CCSD(T)//ωB97X-D3(BJ) run on gaseous SiCl2(NMe2)2, name: dichlorobis(dimethylamino)silane (remark: not checked against measurements) finished: first vertical ionization energy = 8.89 eV, adiabatic ionization energy = 8.09 eV
r²SCAN run on RuAl in No. 221, isolated 4.01 nm thick (110) slab, 19 atomic layers finished: relaxed interlayer spacing d_1,2 (layers numbered from the top) = 2.091 angstrom, relaxed interlayer spacing d_2,3 (layers numbered from the top) = 2.100 angstrom, relaxed interlayer spacing d_3,4 (layers numbered from the top) = 2.110 angstrom
HSE06 ΔSCF on r2SCAN+rVV10 geometries run on dimerized Ge(100) (2×1) fully covered by OH/H pairs, one per dimer, with the OH groups in line along one side of the row, Ru atom (in HO4Ru; bonded to 4 O) of reacted RuO4 (turned into HO4Ru (with H from the slab, on Ge)), coverage 0.78 per nm² (remark: not checked against measurements; other products may be lower; less sure, as electrons probably drifted into a level that the hole pulls down; less sure for a transition metal in a compound) finished: Ru 3d5/2 CLS relative to Ru coordinated to 4 O in an isolated RuO4 molecule = -8.50 eV
r²SCAN run on non-crystalline Ga-Zn oxide of metal composition Ga:Zn = 1:2, O atom (bonded to 1 Ga and 2 Zn; 3.56 Å from the defect) at interstitial H (charge -1; as H on metal; nearest metals Zn at 1.7 Å, Ga at 1.7 Å, Ga at 2.7 Å, Zn at 2.8 Å and Zn at 3.1 Å) (remark: such values missed their lab check; a learned potential made the glass; usually not the lowest form at this charge) finished: oxygen-17 quadrupolar coupling C_Q = 5.06 MHz, EFG asymmetry parameter η = 0.79
GGA-PBEsol run on pristine Ir(111), band of the C-C stretch of CH3 bonded to C (one mode per cell) at the reacting site before the step Et* + H* → C2H6 (earlier: C2H6 dissociates at a bond to H), 1.0 nm² cell (remark: not checked against measurements) finished: integrated IR absorption intensity per cell, polarised along the surface normal = 1.8 km/mol
ωB97M-V/SMD//B3LYP-D4 run on HF2⁻ attack, with NH4⁺, on the Si-Si bond of SiHF-Si in water, at an edge site of a ten-atom Si cluster capped with H that models a Si(100) surface, 3 further explicit waters, etchant at 1 mol/L, its parts already together, associative path (remark: this method missed its lab check) finished: ΔEel(separated reactants → reactant complex) = -44.3 kJ/mol, electronic energy of the first transition state (Si–F bond formation with hydrogen transfer) with respect to the isolated reactants = -36.8 kJ/mol, electronic energy of the first intermediate (adduct) relative to the separated reactants = -49.2 kJ/mol, electronic energy ΔE of intermediate 2 (after bond scission, with a new group bound to the centre) referenced to the free reactants = -1.6 kJ/mol, electronic energy of the third TS with respect to the isolated reactants, Si-O bond forming coupled with H transfer = 13.2 kJ/mol, electronic energy of the post-reactive complex measured from the reactants at infinite separation = -151.9 kJ/mol
HSE run on Ga on the Si site near the a-SiO2/a-InGaZnO4 heterointerface (interface model 2), 2.8 Å into the amorphous SiO2 from interface 1, at a site bonded to 4 O (remark: one site in one model; this method missed its lab check) finished: a_iso (17O, atom with the most spin, q = 0) = -90.0 MHz
GGA-PBEsol run on pristine Mo(110), band of the rock of CH3 bonded to three Mo (the higher in wavenumber of 2 such; one mode per cell) at the reacting site after the step NMe2* → NMe* + CH3* (earlier: NMe2 is adsorbed alone), 1.1 nm² cell (remark: such values missed their lab check in r2SCAN+rVV10; the product may have lower forms) finished: harmonic vibrational frequency = 570 1/cm